DFT results

| crystal | symmetry | system | functional | remark | result |
|---|---|---|---|---|---|
| ZrTiAl2Sb2 | F222 | neutral Ti-on-Sb antisite, 36-atom host supercell, chemical potentials taken from the elemental phases | LDA | doubtful: it includes the strain energy of another functional's geometry | ΔEf 0.85 eV |
| (010) WMoSi4 surface | Cmmm | 11.7 Å slab | SevenNet-l3i5 (machine-learned potential) | - | surface energy 1.74 J m⁻² |